When CdZnSiTe4 in I-4 is calculated with r2SCAN, the volume is 31.5 Å³ per atom. We ran r2SCAN on Li2Zr2Rh2TlSb in P-4m2 and found that its volume is 16.9 Å³ per atom.